reaction Cu(hfac)(cod)* → Cu(cod)* + hfac* on Al/Cu-terminated θ-CuAl2(101), cod: 1,5-cyclooctadiene, hfac: hexafluoroacetylacetonate by harmonic transition-state theory on RPBE//rev-vdW-DF2 (remark: the surface itself rearranges; it probably has a faster way to split) => log10 of the backward rate constant in s⁻¹ (300 °C, per site at unit coverages) 11.3
ordered Hf0.5Zr0.5O2 [Pc, monoclinic], Sc_Hf-La_Zr pair, polar orthorhombic phase, Hf and Zr in alternate (001) planes, charge -1, spin 1/2, about C1 symmetry, nucleus: O with 1 O at 2.09 Å, 1 Hf at 2.16 Å, 2 Zr at 2.18 to 2.23 Å and 1 Sc at 2.40 Å, 2.09 Å from the atom with the most spin by PBEsol on HSE06 geometries (remark: this charge is never the stable one) => isotropic ¹⁷O hyperfine coupling a -52.1 MHz, axial ¹⁷O hyperfine coupling b (A∥ = a + 2b) -56.6 MHz, quadrupole coupling eQVzz/h of ¹⁷O -5.20 MHz, net spin on the atom (in its Voronoi cell) 0.359 electrons
reaction Ru(tmm)(CO)3* → Ru(CH2C(CH)CH2)(CO)3* + H* on Al/Ru-terminated RuAl(110), tmm: trimethylenemethane by rev-vdW-DF2 (remark: this method puts whole depositions too far uphill; a pose with a barely broken bond is lower; a ligand is bound by another atom than usual) => reaction energy (each species adsorbed separately) -1.48 eV
Cu substituting for Ti at the Σ13 (510)[001] symmetric tilt grain boundary in rock-salt TiN, one solute atom per 0.91 nm² by PBEsol (remark: not checked against measurements; the solute relaxes over 1 Å off that site) => segregation energy from a substitutional site in bulk TiN (negative if bound) (most stable site) -0.73 eV
wurtzite GaN, Mg_Ga-Al_Ga pair, charge -1, atom: Mg with 4 N at 2.03 to 2.04 Å, part of the defect by r2SCAN ΔSCF (remark: such values missed their lab check, which had only other elements; the frozen core may make Mg's shifts 10 to 20% too large) => core-level Mg 2p binding-energy shift (relative to Mg on Ga's site at charge -1) 0.05 eV, initial-state part of the Mg 2p shift (relative to Mg on Ga's site at charge -1) 0.04 eV, final-state (screening) part of the Mg 2p shift (relative to Mg on Ga's site at charge -1) 0.01 eV
gaseous FeI2, name: iron diiodide by binary-encounter-Bethe (BEB) theory on G0W0 levels//ωB97X-D3(BJ) (remark: not checked against measurements) => total electron-impact ionization cross section at 10 eV 0.0257 Å², total electron-impact ionization cross section at 12 eV 1.60 Å², total electron-impact ionization cross section at 15 eV 4.39 Å², total electron-impact ionization cross section at 20 eV 7.92 Å², total electron-impact ionization cross section at 30 eV 12.0 Å², total electron-impact ionization cross section at 50 eV 14.2 Å²
polar orthorhombic (Pca21) HfO2 with Sr on 6.25% of the cation sites and W on 6.25% of the cation sites, stress-free, one quasi-random Hf28Sr2W2O64 cell, lowest unconstrained path found for polarization reversal in 32 formula units by r2SCAN+rVV10 (remark: the saddle is unconfirmed) => volume per cation site (at the transition state) 33.99 Å³, calculated band gap (at the transition state) 3.03 eV
transition state of the gas-phase protolysis Co(EtCp)2 + HI → Co(EtCp)I + EtCpH, doublet path, step 2 of 2; EtCpH: 1-ethylcyclopentadiene by ωB97X-D3(BJ) => Co-C distance (bond that the reaction breaks) 2.02 Å, Co-C Mayer bond order (bond that the reaction breaks) 1.99, H-I distance (bond that the reaction breaks) 2.68 Å, H-I Mayer bond order (bond that the reaction breaks) 0.08, Co-I distance (bond that the reaction forms) 3.80 Å, Co-I Mayer bond order (bond that the reaction forms) 0.16